Computed values

Calculations on the yttrium-nitrogen pair (Y_{Al}–N_{i}) in AlN (charge +3, atom: Y with 6 N at 2.14 to 3.05 Å, part of the defect) with r2SCAN ΔSCF (remark: such values missed their lab check, which had only other elements) yield a final-state contribution to the Y 3d core-level shift relative to Y on the Al site in charge state 0 of -0.09 eV.